Computed values

alpha-Ta2C (space group P-3m1) by r2SCAN -> strain at the best match to AlN(0001) that keeps its symmetry 0.1 %, smallest cell that fits AlN(0001) within 2% 8 Å², strain at the best simple match to AlN(0001) that keeps its symmetry 0.1 %, strain at the best simple match to AlN(0001) 0.1 %
Ta3C2 (space group R-3m) by r2SCAN -> strain at the best match to AlN(0001) that keeps its symmetry 0.7 %, smallest cell that fits AlN(0001) within 2% 8 Å², strain at the best simple match to AlN(0001) that keeps its symmetry 0.7 %, strain at the best simple match to AlN(0001) 0.7 %